Computed values

At the r2SCAN+rVV10 level, the (102) surface plane of As15Te2S16Br15 (#1) (remark: may be polar) shows a surface energy of 0.22 J/m².
According to r2SCAN+rVV10, the (100) surface plane of Ca3LaAsSe3 (#217) has a surface energy of 0.59 J/m².
At the DFT (r2SCAN) level, the (110) surface plane of TiFeIrAl (#216) (spin-paired calculation) shows a surface energy of 2.91 J/m².
At the DFT (r2SCAN) level, the (40-1) surface plane of YAgF4 (#8) shows a surface energy of 0.61 J/m².
At the DFT (r2SCAN) level, the (110) surface of Lu7RhGe4O20 (P1) shows a surface energy of 1.15 J/m².
According to DFT (r2SCAN), the (100) surface plane of Co5Ni2Pt5 (#11) has a surface energy of 1.93 J/m².
According to DFT (r2SCAN), the (001) surface plane of Zn2VO4 (#74) (remark: may be polar) has a surface energy of 1.24 J/m².
According to DFT-PBEsol, the (001) surface of Ru5ZnAl7 (I4mm) has a surface energy of 1.14 J/m².
At the DFT (r2SCAN) level, the (10-12) surface plane of TiMo5HTe8 (#144) shows a surface energy of 0.43 J/m².
According to r2SCAN+rVV10, the (11-20) surface plane of ordered In0.2Ga0.8Sb (#160) has a surface energy of 0.63 J/m².
According to DFT (r2SCAN), the (10-11) surface plane of Pt3SbP5 (#143) (remark: may be polar) has a surface energy of 1.31 J/m².
At the r2SCAN+rVV10 level, the (10-14) surface plane of Th2CSb (#166) shows a surface energy of 0.90 J/m².
At the DFT (r2SCAN) level, the (110) surface plane of CaBi4O9 (#13) shows a surface energy of 0.62 J/m².
According to r2SCAN+rVV10, the (001) surface plane of LiBi4S7 (#1) has a surface energy of 0.41 J/m².
At the DFT (r2SCAN) level, the (121) surface plane of ordered Ba6Zn6Zr0.5Ti0.5S14 (#87) shows a surface energy of 0.58 J/m².
At the r2SCAN+rVV10 level, the (010) surface of Ba3SrAg8Si4S16 (P222) shows a surface energy of 0.54 J/m².
At the r2SCAN+rVV10 level, the (013) surface plane of CdIn2Zr2S8 (#44) shows a surface energy of 0.56 J/m².
At the r2SCAN+rVV10 level, the (100) surface plane of LaAuI2 (#12) shows a surface energy of 0.19 J/m².
According to DFT (r2SCAN), the (100) surface of MgGeAs2 (I-42d) has a surface energy of 0.79 J/m².
According to DFT (r2SCAN), the (001) surface plane of Ho3Pt2 (#127) has a surface energy of 1.24 J/m².
At the DFT (r2SCAN) level, the (0001) surface of Ho7Pt3 (P63mc) shows a surface energy of 1.10 J/m².
At the DFT (r2SCAN) level, the (110) surface plane of Hf5Pt2In4 (#62) shows a surface energy of 1.72 J/m².
At the DFT (r2SCAN) level, the (102) surface plane of Sc2P3N7 (#113) shows a surface energy of 1.87 J/m².
At the DFT (r2SCAN) level, the (110) surface plane of MgAl6SiAs8 (#31) shows a surface energy of 0.68 J/m².
At the r2SCAN+U level, the (001) surface plane of Li2NiHfO4 (#91) shows a surface energy of 1.09 J/m².
According to r2SCAN+rVV10, the (101) surface of AcI3 (P21/m) has a surface energy of 0.09 J/m².
At the DFT (r2SCAN) level, the (010) surface plane of Sc3Ti2Ge3 (#62) shows a surface energy of 1.47 J/m².
At the DFT (r2SCAN) level, the (10-12) surface plane of LaCrTeO6 (#163) shows a surface energy of 1.16 J/m².
At the DFT (r2SCAN) level, the (101) surface plane of Na2CuSbS4 (#82) shows a surface energy of 0.24 J/m².
According to DFT (r2SCAN), the (100) surface plane of Mg5FeSiO8 (#71) has a surface energy of 2.28 J/m².
According to DFT (r2SCAN), the (100) surface of rutile SnO2 (P42/mnm) has a surface energy of 1.46 J/m².
According to DFT (r2SCAN), the (001) surface plane of Zr4TaMoC2N2 (#51) has a surface energy of 1.32 J/m².